Computed values

Formula, Symmetry, System, Theory, Remark, Result
interstitial oxygen near the interface between amorphous HfO2 and the underlying amorphous In2O3, -, "0.3 Å from interface 2 in a-HfO2, coordinated by 1 Hf and 2 O in the +2 charge state and by 3 Hf in the -2 charge state", HSE06, one site in one model; includes a wider rearrangement of the stack; its depth differs with its charge; this method missed its lab check; includes rebonding, mass-weighted displacement ΔQ between charge states 0 and -2 25.8 amu^½ Å
amorphous indium gallium zinc oxide with an atomic ratio of In:Ga:Zn = 2:3:1, -, "O atom (neighbours Ga at 1.80 Å (which has 4 O), Ga at 1.89 Å (4 O), Zn at 2.14 Å (5 O)), pristine, quenched model 7, 1 eV broadening, energies calibrated against the measured ZnO peak", LAK with a full core hole on r2SCAN geometries, not checked against measurements; a learned potential made the glass, maximum cross-section σ_max of the 1st of 3 O K-edge absorption peaks 1.23 Mb; O K-edge XAS peak cross-section (peak 2 of 3) 0.94 Mb; O K-edge XANES peak cross-section (peak 3 of 3) 0.39 Mb
HfO2, #29, "polar orthorhombic, axes b < c < a, uniaxial tension along [001], other stresses relaxed", r2SCAN, -, true stress σ at a tensile strain of 9.4% 26.5 GPa; true stress σ at a tensile strain of 9.7% 26.1 GPa; true stress σ at a tensile strain of 10% 25.4 GPa
Al(CH2CHCH2)(C2H5)(a) → Al(CH2CHCH2)(a) + C2H5(a) at the Al-terminated NiAl(100) surface, -, -, harmonic transition-state theory on rev-vdW-DF2, "this method missed its lab check on barriers; the barrier may be far too high, as the path may not begin at the reactant's lowest pose", "lg(k_fwd/s⁻¹) at 200 °C 1.8; lg(k_fwd/s⁻¹) at 300 °C 3.6; lg(k_fwd/s⁻¹) at 400 °C 4.9; log10(k_rev/s⁻¹) at 300 °C, per site at unit coverages 2.2"
Ge(111) with one H on each top Ge atom, -, "etch step (*Ge)3Ge(OCH3) + HCl(g) → (*Ge)2GeCl(OCH3) + *GeH (HCl breaking the Ge-Ge back bond), simulation cell with a 1.25 nm² cross-section parallel to the surface", ωB97M-V//r2SCAN+rVV10, not checked against measurements, initial-state adsorption energy E_ads (negative values indicate binding) -0.39 eV; product energy with respect to the separated reactants 0.15 eV
4H-SiC, -, "Mo incorporated on the Si sublattice, 4H polytype, charge -1, spin 3/2, on the quasi-cubic site of Si, about Cs symmetry, nucleus: Si with 4 C at 1.83 to 1.89 Å, 3.12 Å from the atom with the most spin, mean of 2 alike", PBEsol on HSE06 geometries, the isotropic part lacks core polarization, Si-29 contact hyperfine constant -16.1 MHz; anisotropic ²⁹Si hyperfine constant b (A∥ = a + 2b) -0.93 MHz
(101) surface of α-cristobalite SiO2 with 4.9 Q³ silanols per nm², -, "reaction Mg-O-H* + LaCp3 → Mg-O-La(C5H5)2* + CpH (next cycle's ligand exchange; following O-H* + MgCp2 → O-Mg(C5H5)* + CpH and then O-Mg(C5H5)* + H2O → O-Mg(OH)* + CpH; the grafted Mg is bonded to two O and one OH of the surface), calculated in a cell of 1.63 square nanometers", r2SCAN+rVV10, the reference surface relaxed to a lower form; the starting fragment isn't quite the equation's, ZPVE correction to ΔE‡ referenced to the adsorbed reactants -0.14 eV; zero-point vibrational energy (ZPVE) correction to the transition state energy with respect to the isolated reactants -0.15 eV; vibrational zero-point contribution to the adsorption energy ΔE_ads in the pre-reaction complex -0.02 eV; ZPE correction to the reaction energy from separated reactants to separated products -0.07 eV
Si, -, "pair made of an interstitial F atom and substitutional Zn, ground-state configuration in each charge state", HSE06, the spin is unsure; it may have changed its form; a charge isn't stable at this strain, "charge transition level ε(+1/0) relative to the VBM at -2% biaxial strain in the (001) plane, most favorable defect orientation -0.011 eV; charge transition level ε(+1/0) relative to the VBM at +2% biaxial strain in the (001) plane, most favorable defect orientation -0.079 eV"
Al-N3 dangling bond near the polar Al0.25Ga0.75N/Si3N4 interfaces, -, "0.7 Å into the Al0.25Ga0.75N from interface 1, the metal face, (0001), of Al0.25Ga0.75N against Si3N4, total charge 0, reaction: Al-H + HF → Al-F + H2", RPBE, one path at one site in one model; not checked against measurements, asymptotic reaction energy (separated reactants to separated products) -1.55 eV
"MeOH adsorbed on fluorinated bixbyite Y2O3(111), with 9.3 F per nm²", -, "intact molecule, surface coverage 0.52 nm^-2", r2SCAN+rVV10, one of several forms of this termination, adsorbate net charge from Bader analysis 0.04 e; change in vacuum level on adsorption -0.42 eV
"a-SiOₓ (x = 1.5, Si44O66 model)", -, "one HF molecule, at one cell's bottleneck, in a ring of 14 Si and 12 O atoms, centred 3.04 Å from the nearest atom of the undisturbed glass, closest contact H to O 2.68 Å", r2SCAN+rVV10, not checked against measurements; the glass is a bond-switching model; a lower path may be missing, "permeation activation energy E_P (maximum along the most favorable pathway through the glass, measured from the free gas) -0.30 eV; percolation barrier for diffusion through the glass, measured from the deepest site 0.29 eV; zero-point energy correction to the permeation barrier 0.02 eV"
Pd2Al3(11-20) slab, #164, "D5_13 structure, 16.9 Å slab, relaxed in the 1×1 cell, cleaved between planes 2.11 Å apart, mixed Pd/Al termination on both sides, Pd atom 0.08 Å below the topmost atom", r2SCAN, -, z − z_bulk (z along the outward surface normal) -0.07 Å; magnitude of the lateral shift from the unrelaxed bulk position 0.03 Å; Bader charge -2.28 e; shortest Pd-Al interatomic distance 2.501 Å